Calculated properties

We ran DFT (r2SCAN) on interstitial vanadium (V, which isn't a vacancy) in alpha-quartz SiO2 (space group P3221) (in the lowest form on its migration path) (remark: the supercell may bias an open shell's anisotropy; not checked against measurements) and found that its lowest of the three principal elastic dipole components, charge +2, Fermi level pinned to the VBM (positive = lattice dilation) is -0.8 eV, its second-largest principal value of the elastic dipole tensor P$_{ij}$ at q = +2 with the Fermi level at the valence band edge (positive sign for expansion) is 0.6 eV and its most positive principal value of the elastic dipole tensor for charge state +2, Fermi level pinned at the VBM (positive for an expansive defect) is 5.5 eV.
When the reaction BH2* → BH* + H* (decomposition of an adsorbed fragment; the group's H moves to a surface Si atom that is three or more bonds from its site, and its B atom bonds to a surface Si atom that is two bonds from its site) at the two atoms of one dimer (Si-BH2 and Si-H) on Si(001)-(2×1), otherwise clean, 1 subsurface C atom under the site (2.36 nm² cell) is calculated with HSE06-D3(BJ)//r2SCAN+rVV10 (remark: r2SCAN+rVV10 missed its lab check on barriers; the surface rearranged as it relaxed), the activation energy is 0.93 eV and the ΔE‡_rev is 1.09 eV.
When the gas-phase dissociative electron attachment e⁻ + Mo(NtBu)H2 → Mo(NtBu)H⁻ + H is calculated with B2GP-PLYP-D3(BJ)//ωB97X-D3(BJ) (remark: not checked against measurements; a ground state's spin is unsure; spin-contaminated), the 0 K thermochemical limit for the reaction is 2.00 eV.
We ran hybrid DFT (HSE06) on Hf on Al's site in alpha-Al2O3 (space group R-3c) (charge 0, spin 1/2, about C3 symmetry, nucleus: Hf with 6 O at 2.02 to 2.17 Å, part of the defect and with the most spin) (remark: hardly checked against measurements for such a metal; the orbital term is left out, and may be large; the isotropic part lacks core polarization) and found that its ¹⁷⁷Hf Fermi contact hyperfine interaction is 81.1 MHz and its ¹⁷⁷Hf anisotropic hyperfine parameter b (A∥ = a + 2b) is 18.6 MHz.
When tetrakis(dimethylamido)hafnium adsorbed on a full inhibitor layer of butanoic acid (bound by nPrCOOH + NH2* → C4H7O2* + NH3; 4.3 per nm²) on amorphous Si$_3$N$_4$ with 4.3 NH$_2$ and 4.3 NH per 100 Å² of surface (1.16 nm² cell) is calculated with optB88-vdW//r2SCAN+rVV10 (remark: not checked against measurements; one patch of a glass that a learned potential made; the slab has a lower form), the adsorption energy for molecular (undissociated) adsorption, negative if favorable is -1.03 eV.
When the mean line of the regular O atoms inside the amorphous SiO2 in a stack of SiO2 on 4H-SiC(11-20) is calculated with r2SCAN ΔSCF on HSE06 geometries (remark: one small model of the interface), the binding energy of the oxygen 1s core level from the top of the 4H-SiC valence band, calibrated using one experimental line is 531.32 eV.
When the reaction CH2CHCH2* → CH2CHCH* + H* on Ni-terminated δ-Ni2Si(100) (axes b < a < c) is calculated with harmonic transition-state theory on rev-vdW-DF2 (remark: this method missed its lab check on barriers), the log10 of the forward rate constant in s⁻¹ at 200 °C is 4.4, the log10 of the forward rate constant in s⁻¹ at 300 °C is 5.9, the log10 of the forward rate constant in s⁻¹ at 400 °C is 7.0 and the log10 of the reverse reaction rate per site in s⁻¹ at unit coverages and 300 °C is 11.0.
We ran rev-vdW-DF2 on CH$_2$CC adsorbed on CN-precovered Ru(0001) with 3.9 CN per nm² (1.02 nm² cell) (remark: the layer rearranges into a higher form than its reference, and a lower one may exist) and found that its q$_{Bader}$(ads) is -0.59 e, its change in work function due to adsorption is -0.12 eV and its ω$_{max}$ of the adsorbate (harmonic) is 3103 1/cm.
When Gd/Ta co-substituted Pca2₁ ZrO$_2$ (Gd on 6.25% of cation sites, Ta on 6.25% of cation sites) (stress-free, one quasi-random Zr28Gd2Ta2O64 cell, uniform polarization reversal through the tetragonal structure) is calculated with r2SCAN+rVV10, the mean anion displacement between the two polarization states, relative to the cations is 0.571 angstrom and the effective charge per anion over the polarization reversal path is -1.97 e.
We ran r2SCAN+rVV10 on the reaction Si-OH + H2 → Si-H + H2O of one molecule with one Si-OH bond in amorphous SiO$_2$ (OH/Si = 1/6, modeled as Si$_{36}$O$_{75}$H$_6$) (at one 1.6 Å bond picked for a low product, with the attacked Si bonded to 4 O, and the leaving O to 1 H and 1 Si at an angle of 118° to the bond, with the molecule beside it, before it reacts) (remark: the glass is a bond-switching model) and found that its distance between the attacked Si and the leaving O is 1.60 angstrom, its interatomic distance from the attacked Si center to the attacking H of the reacting molecule is 4.78 angstrom, its H···H distance (attacking atom of the molecule to transferred atom) is 0.75 angstrom and its d(O_leaving–H_transferred) is 5.43 angstrom.
When the reaction Mo(MeCp)(CO)2(NO) → Mo(CO)2(NO)* + MeCp* (Mo(MeCp)(CO)2(NO) = dicarbonyl(methylcyclopentadienyl)(nitrosyl)molybdenum) on amorphous TiO$_2$ with 4.1 OH/nm² (1.46 nm² cell, gas at 10 Pa) is calculated with transition-state theory on rev-vdW-DF2//r2SCAN+rVV10 (remark: this method missed its lab check on sticking probabilities; a lower path may exist; one patch of a glass that a learned potential made; the saddle may be that of another motion; with estimated vibrations), the common logarithm of the forward reaction rate coefficient (per second, from the adsorbed state) at 250 °C is -3.6.
When a 4-layer stack of H-MoTe2 in AbA BaB AcA CaC stacking (sites lettered from the bottom, anions in capitals) is calculated with DFT (LDA) (remark: not checked against measurements), the interlayer spacing between layers 1 and 2 from the bottom (nearest atomic planes) is 3.283 angstrom, the interlayer spacing between layers 2 and 3 from the bottom (nearest atomic planes) is 3.344 angstrom and the interlayer spacing between layers 3 and 4 from the bottom (nearest atomic planes) is 3.282 angstrom.
When N$_{\mathrm{O}}$ in baddeleyite-type hafnia (charge 0, spin 1/2, on the O site with 3 Hf at a mean 2.08 Å, about C1 symmetry, nucleus: O with 3 Hf at 2.05 to 2.13 Å, 2.79 Å from the atom with the most spin) is calculated with hybrid DFT (HSE06) (remark: this charge is never the stable one), the ¹⁷O principal hyperfine coupling constant (smallest in magnitude) is -2.18 MHz, the ¹⁷O HFC principal value A$_{ii}$ (second largest in magnitude) is -2.40 MHz, the ¹⁷O A-tensor eigenvalue of largest magnitude is -15.6 MHz and the core-polarization contribution to the ¹⁷O isotropic hyperfine coupling constant is 3.53 MHz.
When Br$_{\mathrm{Si}}$ in silicon (charge +1, no free-carrier scattering, 1e20 defects/cm³) is calculated with r2SCAN + T-matrix and Boltzmann transport (remark: this method missed its lab check on dopants that give free carriers; rough, as its electronic state depends on the k-points), the mean phonon scattering rate at 1 THz due solely to defect-induced IFC changes is 0.39 ns⁻¹, the mean phonon scattering rate at 1.5 THz due solely to defect-induced IFC changes is 2.1 ns⁻¹, the mean phonon scattering rate at 2 THz due solely to defect-induced IFC changes is 7.7 ns⁻¹, the mean phonon scattering rate at 3 THz due solely to defect-induced IFC changes is 140 ns⁻¹, the mean phonon scattering rate at 4 THz due solely to defect-induced IFC changes is 180 ns⁻¹ and the mean phonon scattering rate at 6 THz due solely to defect-induced IFC changes is 110 ns⁻¹.
When the reaction Hf(N(CH3)2)3(NH2)* → Hf(N(CH3)2)2(NH2)* + N(CH3)2* on Hf/N-terminated HfN(100) is calculated with r2SCAN+rVV10//rev-vdW-DF2 (remark: the same calculation in rev-vdW-DF2 missed its lab check), the intrinsic activation energy of the surface step, from the adsorbed reactant is 1.29 eV.
When randomly placed Ti atoms on Al sites in TiAl (space group P4/mmm) (2.9 per 100 lattice sites, or 6% of the Al sites) is calculated with DFT-PBEsol, the typical Al–Al NN distance is 2.80 angstrom, the typical interatomic distance from aluminum to the closest titanium atom is 2.80 angstrom and the typical Ti–Ti NN distance is 2.79 angstrom.